DFT results

crystal, symmetry, case, method, remark, CBM effective mass [m₀], expt.
Na2HgI4, I-4, (001) in-plane biaxial strain of -1%, PBE, -, 0.69, -
RbLiTa2O6, Pmm2, -, PBE, -, 0.49, -
In2GaAlS6, P-6m2, at 1 GPa, PBE, -, 0.11, -
YGaAlN3, Imm2, -, revTPSS, -, 0.18, -
W3MoS8, P-6m2, "+2.25% (0001) biaxial strain, out-of-plane dimension fixed", GFN1-xTB (tight binding), -, 0.80, -
MgGeO3 (magnesium metagermanate), P4mm, -, PBE+D3(BJ), -, 0.24, -
CdZnW2O8, P2, +3% strain applied along the [010] axis, PBEsol, -, 1.55, -
BaFCl, P4/nmm, with the lattice vectors of PbFCl, r²SCAN, -, 0.50, -
SrGe2O5, P-1, -, PBEsol, -, 0.33, -
AlB2N3, Cm, at 4 GPa, mBJ, -, 0.96, -
RuFe3C4, R3, (11-20) in-plane biaxial strain of -0.75%, LDA, doubtful: the gap is so narrow that the bands may be inverted, 1.30, -
ScInN2, P3m1, -, PBE, -, 0.55, -
laffittite (AgHgAsS3), -, (001) in-plane biaxial strain of -1.5%, r²SCAN, -, 0.78, -
SnZnTe2, -, "2D slab, +1.5% in-plane biaxial strain", PBEsol, -, 0.31, -
rutile titania, -, -, PBE+D3(BJ)-ATM, doubtful, 0.86, "TiO2 (anatase, I41/amd): electron mass 1 m_e (smallest effective mass, slightly oxygen-deficient)"
KLaHf2O6, Fm-3m, -, PBE, doubtful, 3.67, -
In2GaAl2N5, Cm, -, mBJ, -, 0.23, -
Ga5P2As3, I-4m2, -, PBE, -, 0.04, -
MnZnS2, Cm, -, PBEsol+U, -, 0.25, -
Hf3TiO8, P-42m, with the lattice vectors of Hf3ZrO8, MS2, -, 2.44, -
Li2SO4 (lithium sulphate), Cmcm, -, PBE, -, 0.67, -
Na2MgGeO4, Pmm2, -, PBEsol, -, 0.26, -
K2Sn2O3, I213, +0.8% biaxial strain in the (111) plane, WC, doubtful, 0.62, -
Ni3TeO6 (nickel orthotellurate), R3, (0001) in-plane biaxial strain of -2%, PBEsol, doubtful: the gap is so narrow that the bands may be inverted, 0.45, -
Pb3HgSeTe3, R3m, -, PBE, -, 0.43, -
CaPbO2, Pmma, -, revPBE+D3(BJ), -, 0.21, -
Zr3GeO8, Pmmm, +3% strain applied along the [010] axis, r²SCAN, -, 0.37, -
Zr2As3PS12, Pm, +0.75% shear strain between [001] and [010], PBE, -, 0.84, -
GaTaO4, Cmc21, -, LDA, -, 0.66, -
W2Mo2S7Se, Pm, "-1.5% (001) biaxial strain, out-of-plane dimension fixed", PBE+D3(BJ), "doubtful: the k-points may have missed a band edge, or a crossing of bands", 0.53, -
AlGaN2, P3m1, "uniaxial [1-100] strain of -1.5%, laterally clamped", PBE, -, 0.23, -
2H-tungsten disulphide, P63/mmc, -, rev-vdW-DF2, -, 0.53, -